Within r²SCAN + a Boltzmann size-effect model, TiB (Pnma) ((111) top surface, current in that plane and perpendicular to [01-1], single crystal with fully diffuse surfaces) (remark: not checked against measurements; its bulk resistivity comes from a calculation that missed its lab check) is found to have a square-wire resistivity at 295 K (5 nm wide) of 62.0 μΩ cm, a square-wire resistivity at 295 K (10 nm wide) of 42.3 μΩ cm and a square-wire resistivity at 295 K (20 nm wide) of 32.6 μΩ cm.